hexagonal ZrNi3Ge2 in P63/mmc, (10-10) surface, 3.4 Å slab; r2SCAN+rVV10 (remark: doubtful: it includes the strain energy of another functional's geometry); surface energy γ 2.1 J m⁻²
monoclinic Al2Se5 in C2/m, sheet, layer count 4; r2SCAN+D3(BJ); VBM depth below vacuum 5.5 eV
monoclinic ordered In0.875Ga0.125P0.75Sb0.25 in Cm, Ge_In (site 4 of 5), on 1 of 14 sublattice sites; vdW-DF3-opt2 (remark: doubtful: it includes the strain energy of another functional's geometry); substitution energy 0.9 eV
orthorhombic Ba2Mg2AsPO in Cmcm; r2SCAN meta-GGA; hole effective mass (harmonic mean over directions) 0.595 m_0; excess enthalpy over a mechanical mixture of I4/mmm Ba2Mg2As2O and I4/mmm Ba2Mg2P2O 3.102 meV atom⁻¹
rhombohedral magnesium cyanamide (MgCN2) in R-3m; HSE06 hybrid DFT; calculated largest gap near E_F 5.152 eV; calculated E_gap (HOMO-LUMO) 5.152 eV
tetragonal CaRuFeSi2 in I-4m2; GGA-PBEsol; density of electronic states g(E) within roughly 0.4 eV on either side of the Fermi level 0.764 states/eV per atom
tetragonal SmBi2O4Br in P4/mmm, neutral V_Br, supercell of 32 atoms; GGA-PBEsol; average outward movement of the atoms coordinating the defect site -0.001 Å; largest host-atom relaxation distance 0.029 Å
monoclinic Pd3AuCu in C2/c, (001) surface, 4.5 Å slab; r2SCAN meta-GGA; surface energy γ 1.4 J m⁻²
SnSi7Ge8 in Pmm2, Pb substituting for Si (site 4 of 5), 1 in 14; SCAN; calculated largest gap near E_F 0.304 eV; calculated E_gap (HOMO-LUMO) 0.304 eV
tetragonal K2CuO2 in I4/mmm, (110) surface, 10.9 Å slab; DFT-LDA (remark: doubtful); work function φ 4.3 eV
monoclinic Hf3Zr4N7 in C2/m, neutral V_Hf (site 2 of 2), 42-atom cell, chemical potentials of the pure elements; r2SCAN+SOC (remark: doubtful: it includes the strain energy of another functional's geometry); E_f 2.5 eV
ordered BiSbTe0.5Se2.5, sheet; PBEsol+D3; VBM depth below vacuum 5.5 eV
rhombohedral Ca2Rh3Pt in R-3m; HSE06 hybrid DFT; density of electronic states g(E) within roughly 0.4 eV on either side of the Fermi level 0.505 states/eV per atom
tetragonal Nb14MoRh in P4/mmm, W_Nb (site 1 of 5), on 1 of 28 sublattice sites; HSE06 hybrid DFT; substitution energy 0.0 eV
monoclinic MoVW2Se8 in P2; MS2; density of electronic states g(E) within roughly 0.4 eV on either side of the Fermi level 0.369 states/eV per atom
trigonal zinc sulphide (ZnS) in P3m1, Sc_Zn (site 1 of 8), on 1 of 24 sublattice sites; GGA-PBEsol (remark: doubtful: the moment doesn't fit the electron count, so bands are partly filled on this k-mesh); M_tot per cell 0.875 Bohr magnetons; largest atomic spin magnetic moment 0.447 Bohr magnetons
YCoAl2 in Cmcm, (001) surface, 10.5 Å film; r2SCAN+rVV10+SOC; work function φ 4.1 eV
triclinic MoSi3C4 in P1, neutral V_C (site 2 of 4), 32-atom cell, chemical potentials of the pure elements; SCAN+rVV10 (remark: doubtful: it includes the strain energy of another functional's geometry); E_f 1.6 eV
tetragonal PtNi3 in I4/mmm, (100) surface, 9.0 Å slab; HSEsol (remark: doubtful: the cells may be in different spin or electronic states, so their differences needn't come from the stated change); magnetic moment per atom 0.8 μ_B/atom
tetragonal CsRu2As2 in I4/mmm; SevenNet-0 (machine-learned potential); VRH shear modulus G 15.63 GPa; VRH Young's modulus 41.15 GPa; elastic tensor component C11 79.10 GPa; elastic tensor component C12 42.02 GPa; elastic tensor component C13 20.69 GPa; elastic tensor component C33 40.90 GPa
monoclinic ordered AgCd1.5Hg0.5AlS4 in Pm; r2SCAN meta-GGA; formation energy -0.7 eV atom⁻¹
RuRh2NiAl4 in P4mm, neutral Al vacancy (next to 6 Al, 4 Rh and 4 Ru), 32-atom cell; HSE06 hybrid DFT; density of electronic states g(E) within roughly 0.4 eV on either side of the Fermi level 0.274 states/eV per atom
orthorhombic GaAlSe3 in Cmc21, sheet, 1 ML; r2SCAN+D3(BJ); conduction band minimum below the vacuum level 3.9 eV
Cd3Zn2S2Te3 in Cm, neutral S vacancy (next to 3 Cd and 1 Zn), 30-atom cell, from the pure elements; PET-OMat-S (machine-learned potential); E_f 2.8 eV